Simulation summary

- boron moving across linkage 27 (Si²⁺-O-Si⁴⁺, bond angle of 161 degrees) at the interface between Si(001) and SiO2 (model A, system charge +1): PET-MAD (a learned potential) formation energy relative to the atom in crystalline Si and a host with the same charge 2.33 eV, migration barrier 1.64 eV
- Sb hopping along O-Si⁴⁺-S(for O) at a Si(110)/SiO2 interface, model E (around 25: Si-O-Si 157° and 138°) at +1.5% strain with charge +1: PET-MAD (a learned potential) formation energy relative to the atom in crystalline Si and a host with the same charge 3.01 eV, energy change in the hop -0.828 eV
- Na migration in the +1 charge state along O-Si⁴⁺-O at the Si(001)/SiO2 interface under -1.5% strain (model B, around site 15, Si-O-Si angles 143° and 135°): HSE06 (CP2K, on relaxed structures) formation energy relative to the atom in crystalline Si and a host with the same charge -3.59 eV, energy change in the hop -1.18 eV
- H jump along Ga–Si³⁺–O (substitutional Ga at the Si⁰ site) at the +1.0%-strained Si(110)–SiO2 interface with charge +1 (model H, entry 52: Si–Si = 2.31 Å, Si–O–Si = 146°): PET-MAD (a learned potential) formation energy relative to the atom in crystalline Si and a host with the same charge -1.57 eV, energy change in the hop 1.03 eV
- H jump along Zn–Si³⁺–O (substitutional Zn at the Si⁰ site) at the +1.0%-strained Si(110)–SiO2 interface with charge +1 (model H, entry 52: Si–Si = 2.31 Å, Si–O–Si = 146°): PET-MAD (a learned potential) formation energy relative to the atom in crystalline Si and a host with the same charge -1.74 eV, energy change in the hop 1.20 eV
- Mg migration in the +2 charge state along O-Si⁴⁺-O in a-SiO2 (model A, around site 41, Si-O-Si angles 128° and 150°): HSE06 (CP2K, on relaxed structures, mesh: 1) formation energy relative to the atom in crystalline Si and a host with the same charge -12.2 eV, energy change in the hop -0.00380 eV
- Ba migration in the +2 charge state along O-Si⁴⁺-O in a-SiO2 (model A, around site 5, Si-O-Si angles 119° and 156°): HSE06 (VASP, on a learned potential's structure) formation energy relative to the atom in crystalline Si and a host with the same charge -10.8 eV, energy change in the hop -5.85 eV
- F hop via Si³⁺-O-Si⁴⁺ at the Si(111)–SiO2 interface (model A, crossing site 22, ∠Si-O-Si = 141°, ε = -2.4%, q = -1): r2SCAN (CP2K, relaxed) formation energy relative to the atom in crystalline Si and a host with the same charge -3.08 eV, migration barrier 2.66 eV